Ni8 Pd1 [I4/mmm]; r2SCAN; states at the Fermi level per eV per atom of its element (Ni 3d): 1.18; states at the Fermi level per eV per atom of its element (Pd 4d): 0.45
Br6 Na2 Th1 [Pnnm]; HSE06; calculated band gap: 5.36 eV
Co4 Ir5 [Immm]; r2SCAN (remark: metallic, and in good metals electrons carry most of the heat); bulk over shear modulus: 2.06; longitudinal sound speed: 5.21 km/s; transverse sound speed: 2.83 km/s; mean sound speed: 3.15 km/s; Debye temperature: 401 K; minimum lattice thermal conductivity: 1.1 W/(m K)
Na4 Po1 Se1 [P4/mmm]; r²SCAN+rVV10; nearest neighbours (Na–Se): 3.00 Å; nearest neighbours (Na–Po): 3.14 Å